At the r²SCAN+rVV10 level, P63mc GaN(11-20) on Fm-3m CaF2(110), fit 3 shows a work of separation of 0.769 J/m², a shortest distance across of 1.89 Å and an interface dipole of 1.90 eV. At the a dielectric-dependent hybrid + spin-orbit coupling level, CaGeO3/CaTiO3 on CaTiO3(001) shows a hole barrier from the first layer into the second of -0.353 eV, a calculated first layer's gap of 4.17 eV and a calculated second layer's gap of 3.92 eV.